Simulation summary

Crystal & System & Theory & Remark & Infrared intensity per cell for polarization perpendicular to the surface [km/mol] \\
\hline
amorphous SiO2 with 4.1 OH per nm² & band of the rock of CH3 bonded to N (mixed with the rock of CH3 bonded to C; the higher in wavenumber of 2 such; 3 modes per cell) at the reacting site before the step O-H* + O-Hf(NEtMe)3* → (O)2Hf(NEtMe)2* + HNEtMe (earlier: Hf(NEtMe)4 binds at O-H and loses NEtMe as HNEtMe), 1.5 nm² cell & DFT-PBEsol & not checked against measurements; one small patch, and a learned potential made the glass & 13 \\